compound & case & method & nearest H–B distance (H in the molecule, B in the sheet) [Å] & Cl-H bond length in the molecule [Å] & largest shift in position of a sheet atom [Å] & total spin magnetic moment [μB] \\
\hline
HCl/h-BN (single molecule, free-standing monolayer, vacancy of one N and its three neighbours, 6 rim atoms replaced by O) & in its physisorption well & r2SCAN+rVV10 & 2.90 & 1.289 & 0.05 & 0.00 \\